Simulation summary

* La2Ir2Cu (Immm, orthorhombic), (100) face, d_slab = 8.6 Å: optB88-vdW work function 2.57 eV
* Mg2Pd3Sb (P-3m1), (11-20) surface, 6.8 Å film: PBEsol work function 4.37 eV
* Zr2SeTe3, sheet: PBEsol work function 4.95 eV
* LaTa2Fe3 (P4/mmm), (110) surface, 4.3 Å film: PBEsol work function 3.50 eV